Simulation summary

DFT (r2SCAN) run on a-InZnO (In:Zn = 1:1), O atom (bonded to 3 In and 1 Zn; to 4 In and 1 Zn without the defect; 2.73 Å from the defect) at an O vacancy (charge +2; the missing O was bonded to 4 In; nearest metals In at 2.2 Å, In at 2.3 Å, In at 2.4 Å, In at 2.8 Å and Zn at 3.2 Å) (remark: not checked against measurements; a learned potential made the glass; without the cell's charged background, about 0.2 eV higher per unit of positive charge; with the core hole its sign may differ) finished: initial-state O 1s core-level shift (CLS) from the mean O binding energy in the defect-free film = 0.35 eV, initial-state O 1s core-level binding energy shift relative to the same atom in the defect-free structure = -0.03 eV
DFT (r2SCAN) run on amorphous Ga2O3 (a-Ga2O3), O atom (neighbours Ga at 1.87 Å (which has 4 O), Ga at 1.90 Å (5 O), Ga at 1.96 Å (4 O); 2.37 Å from the defect) at interstitial H (charge -1; as H on metal; nearest metals Ga at 1.7 Å, Ga at 1.9 Å, Ga at 2.8 Å, Ga at 3.2 Å and Ga at 3.3 Å) (remark: not checked against measurements; a learned potential made the glass; usually not the lowest form at this charge; without the cell's charged background, about 0.2 eV higher per unit of positive charge; with the core hole its sign may differ) finished: initial-state O 1s core-level shift (CLS) from the mean O binding energy in the defect-free film = -0.79 eV, initial-state O 1s core-level binding energy shift relative to the same atom in the defect-free structure = -1.12 eV